Simulation summary

uncoated AlN(10-10) substrate, ordered monolayer of the thiol C4H10S (R-SH → RS* + H*, R = butyl, H* on a surface anion), surface density 4.32 molecules per nm², 2 in each cell by rev-vdW-DF2 (remark: this kind of calculation missed its lab check; such tilts were far too large) -> average chain tilt angle with respect to the surface normal 32 deg
uncoated NiAl(110) substrate, ordered monolayer of the alkyne C14H26 (R-C≡CH → RCC* + ½ H2, R = dodecyl) by rev-vdW-DF2 (remark: this kind of calculation missed its lab check) -> surface coverage giving the lowest energy per molecule, out of 3.46 and 4.33 4.33 molecules/nm²